Crystal & Space group & System & Theory & CBM effective mass [mₑ] \\
\hline
tin platinum sulfide SnPtS$_{4}$ & No. 28 & - & DFT (r2SCAN) & 0.68 \\
Ag$_{3}$PSe$_{4}$ & No. 31 & (100) in-plane biaxial strain of +1.6% & DFT-PBEsol & 0.13 \\
Sr2Bi2O2S3 & C2/m & - & DFT-PBEsol & 0.40 \\
C$_{4}$H$_{10}$N$_{2}$O$_{4}$ & No. 56 & (010) in-plane biaxial strain of -1% & r2SCAN+D3(BJ)-ATM & 3.06 \\